{"compound": "a parallel bilayer of WSi2N4 on MoSi2N4 in AbBcBbA AbBcBbA stacking", "system": "sites lettered from the bottom, anions in capitals, strained to a common lattice", "method": "HSE06-D3(BJ) on r2SCAN+rVV10 geometries", "remark": "not checked against measurements; sensitive to the layer spacing, which this method didn't relax", "energy relative to AbBcBbA BcCaCcB stacking [meV per unit cell]": 90.78}
{"compound": "parallel bilayer of MoSi2N4 midway between AbBcBbA BcCaCcB and AbBcBbA CaAbAaC stacking", "system": "atomic planes listed from the bottom, A/B/C for anions and a/b/c for cations", "method": "r2SCAN+rVV10", "remark": "not checked against measurements", "energy relative to AbBcBbA BcCaCcB stacking [meV per unit cell]": 12.50, "vdW gap d_vdW (atomic plane to atomic plane) [Å]": 3.078}
{"compound": "parallel bilayer of WSi2N4 with its upper layer shifted 5/12 of the cell's long diagonal from AbBcBbA AbBcBbA stacking", "system": "sites lettered from the bottom, anions in capitals, AbBcBbA BcCaCcB is at 1/3", "method": "r2SCAN+rVV10", "remark": "not checked against measurements", "energy relative to AbBcBbA BcCaCcB stacking [meV per unit cell]": 7.03, "vdW gap d_vdW (atomic plane to atomic plane) [Å]": 3.042, "potential step (top vacuum minus bottom vacuum) [mV]": 87.5}